First-principles data

At the DFT (r2SCAN) level, the radium rhodium oxide RaRh₄O₈ [No. 166] shows an absorption of a small sphere in water (400 to 700 nm) of 5.5 μm²/μm³ and an absorption of a small sphere in water (700 to 1350 nm) of 5.5 μm²/μm³.
According to DFT (r2SCAN), ZrCoAl intermetallic [No. 189] has an absorption of a small sphere in water (400 to 700 nm) of 11 μm²/μm³ and an absorption of a small sphere in water (700 to 1350 nm) of 3.1 μm²/μm³.
At the DFT (r2SCAN) level, Ca₃AuGa₃Sn₂ intermetallic [No. 189] shows an absorption of a small sphere in water (400 to 700 nm) of 14 μm²/μm³ and an absorption of a small sphere in water (700 to 1350 nm) of 3.2 μm²/μm³.
According to DFT (r2SCAN), Ti₄Mn₃Ru intermetallic [No. 47] has an absorption of a small sphere in water (400 to 700 nm) of 11 μm²/μm³ and an absorption of a small sphere in water (700 to 1350 nm) of 5.4 μm²/μm³.
At the DFT (r2SCAN) level, ThCoGe [Cmcm] shows an absorption of a small sphere in water (400 to 700 nm) of 16 μm²/μm³ and an absorption of a small sphere in water (700 to 1350 nm) of 6.0 μm²/μm³.
According to r2SCAN+rVV10, HgH₂F₃ [No. 11] has an absorption of a small sphere in water (400 to 700 nm) of 18 μm²/μm³ and an absorption of a small sphere in water (700 to 1350 nm) of 7.8 μm²/μm³.
At the DFT (r2SCAN) level, CaNiRuGa₂ intermetallic [No. 119] shows an absorption of a small sphere in water (400 to 700 nm) of 19 μm²/μm³ and an absorption of a small sphere in water (700 to 1350 nm) of 4.9 μm²/μm³.
According to DFT (r2SCAN), ordered CuTe₀.₅S₀.₅ [No. 160] has an absorption of a small sphere in water (400 to 700 nm) of 52 μm²/μm³ and an absorption of a small sphere in water (700 to 1350 nm) of 6.2 μm²/μm³.